First-principles data

MgTeMoO6, V substituting for Mo in a sheet, 1 in 4; HSEsol; calculated widest DOS gap near the Fermi level E_F 2.897 eV; calculated highest occupied to lowest unoccupied eigenvalue gap 0.520 eV; total magnetic moment per cell 1 μ_B; highest spin magnetic moment among all atomic sites 0.480 μ_B
Co2NiRu (11-20) (R3m), 3.8 Å thick; PBEsol+DMFT; largest paramagnetic-state d-shell local moment at long times 1.356 μ_B; maximum instantaneous local moment of a d shell 1.797 μ_B; quasi-particle mass in units of the bare band mass 2.825
CoFe3Mn (110) (Imm2), 7.9 Å thick; mBEEF; magnetic moment 2.52 μ_B/atom
AlLiO4Zn2 (I-42m), Li(Al) (q = 0), supercell of 40 atoms; vdW-DF; total magnetic moment per cell 1.999 μ_B; highest spin magnetic moment among all atomic sites 0.281 μ_B
RhSbO4 (I41md), neutral Sb vacancy, 24-atom cell; DFT-r2SCAN; mean outward relaxation of the nearest neighbours around the defect 0.149 Å; largest host-atom relaxation distance 0.251 Å
F2O6P2Te (P-3), O(i) (q = 0), supercell of 33 atoms; DFT (LDA); calculated widest DOS gap near the Fermi level E_F 3.417 eV; calculated highest occupied to lowest unoccupied eigenvalue gap 3.417 eV
PtS2Se2Ta (Cm), ultrathin sheet, layer count 4; HSE12s; calculated band gap 0.00 eV
C3Hf2V (10-10) (P-3m1), 8.2 Å thick; DFT-PBEsol; specific surface energy 3.17 J/m2